Simulation summary

Compound; Symmetry; System; Functional; Result
AgScCr2O8·2H2O(01-1) surface; P-1, No. 2; terminated by H over half a plane of Ag and OH; r²SCAN; Δz of surface H (positive away from the slab center) -0.92 Å
CaP7(10-1) surface; P21/c, No. 14; terminated by Ca over 2 P; r²SCAN; Δz of surface Ca (positive away from the slab center) -0.51 Å
ZrNbP(210) surface; Pnma, No. 62; terminated by P over Zr; r²SCAN; Δz of surface P (positive away from the slab center) -0.04 Å
D022 TaNi3(101) surface; -; terminated by half a plane of Ni over Ni and Ta; r²SCAN; Δz of surface Ni (positive away from the slab center) -0.15 Å
V7O13(001) surface; P-1, No. 2; terminated by O over V2O, O and O; r²SCAN; Δz of surface O (positive away from the slab center) 0.33 Å
Ge2Sb2S5(11-21) surface; P-3m1, No. 164; terminated by S over Ge; r2SCAN+rVV10; Δz of surface S (positive away from the slab center) -0.31 Å
double perovskite Ba2YSbO6(110) surface; Fm-3m, No. 225; terminated by 2 O over Ba2YSbO2; r²SCAN; Δz of surface O (positive away from the slab center) -0.19 Å
YRhGe2(001) surface; Immm, No. 71; terminated by half a plane of Y over 2 Ge; r²SCAN; Δz of surface Y (positive away from the slab center) -0.40 Å
TaMoN; P4/nmm; (101) surface, ending in MoN over Ta; r²SCAN; "Δz of surface Mo (positive away from the slab center) -0.09 Å; Δz of surface N (positive away from the slab center) -0.22 Å"
zircon-type thorium orthogermanate(100) surface; -; terminated by O over ThGeO2; r²SCAN; Δz of surface O (positive away from the slab center) -0.09 Å
Ca3MgSi2O8; P21/c; (101) surface, ending in Ca over Ca2O2; r²SCAN; Δz of surface Ca (positive away from the slab center) -0.11 Å
Ce3Tl5(111) surface; Cmcm, No. 63; terminated by Tl over Tl and Ce; r²SCAN; Δz of surface Tl (positive away from the slab center) -0.07 Å
ThCr2Si2-type BaRu2As2(001) surface; -; terminated by half a plane of Ba over As; r²SCAN; Δz of surface Ba (positive away from the slab center) -0.43 Å
Ba2P2S6; P21/c; (010) surface, ending in half a plane of S over half a plane of S and P; r2SCAN+rVV10; Δz of surface S (positive away from the slab center) -0.36 Å
Mg5NiO6; C2/m; (111) surface, ending in Mg2O2 over MgNiO2; r2SCAN+U; "Δz of surface O (positive away from the slab center) 0.01 Å; Δz of surface Mg (positive away from the slab center) -0.07 Å"
Na3AlS3(10-2) surface; P21/c, No. 14; terminated by Na over Na and 2 S; r²SCAN; Δz of surface Na (positive away from the slab center) -0.25 Å